InGa2AlSbAs3 (space group Amm2) was studied in r2SCANh (remark: doubtful: it includes the strain energy of another functional's geometry), where its ΔE_mix vs. Amm2 InGa2AlSb4 and Amm2 InGa2AlAs4 equals 47.85 meV atom⁻¹.

Within LDA, ordered In0.25Ga0.5Al0.25Sb0.5As0.5 (space group Amm2, #38) is found to have a ΔE_mix vs. Amm2 InGa2AlSb4 and Amm2 InGa2AlAs4 of 29.11 meV atom⁻¹.

Within r2SCANh, ordered In0.25Ga0.5Al0.25Sb0.75As0.25 (space group Amm2, #38) (remark: doubtful: it includes the strain energy of another functional's geometry) is found to have a ΔE_mix vs. Amm2 InGa2AlSb4 and Amm2 InGa2AlAs4 of 13.88 meV atom⁻¹.